Calculated properties

Task: estimate the PET-OMat-S+D3(BJ) (machine-learned potential) result for a neutral Se-site vacancy (site 2 of 2) in ε-InSe (supercell size: 32 atoms, chemical potential limit: Se-rich).
Answer: formation enthalpy 2.38 eV

Task: estimate the PBE+D3 result for S at the Cl position in rocksalt NaCl (Fm-3m) (1 in every 16 substituted) (remark: doubtful: it includes the strain energy of another functional's geometry).
Answer: substitutional energy 3.55 eV

Task: estimate the HSE03 result for a sheet of SnGeBi4Se8 (remark: doubtful).
Answer: electron affinity (EA) 5.75 eV

Task: estimate the PBEsol result for AuCu3-type Sn3La(111) surface (11.1 Å thick film) (remark: doubtful: it includes the strain energy of another functional's geometry).
Answer: surface energy γ 0.61 J m⁻²

Q: What does LDA give for Pb2Sn2SeS3 (Fmm2)?
A: The ρ is 6.914 g/cm^3, the ⟨d_NN⟩ is 2.828 Å, the cell length a is 8.223 Å, the length of lattice vector b is 11.67 Å, the c-axis lattice parameter is 8.281 Å and the mean S–neighbor distance (6 nearest neighbors) is 2.912 Å.

Q: What does vdW-DF-cx give for O at the F position in Ca3SrF8 (Pm-3m) (O doping level: 12.5%)?
A: The net spin magnetisation per cell is 1 μB and the maximum site-projected spin moment is 0.697 μB.

Q: What does PBE give for M-TaYO4(010) surface (16.6 Å thick film)?
A: The surface energy γ is 1.28 J m⁻².

Task: estimate the r2SCAN+D3(BJ) result for GaIn3Se3S (Cm).
Answer: harmonic average of the effective mass of holes over crystal directions 0.296 m0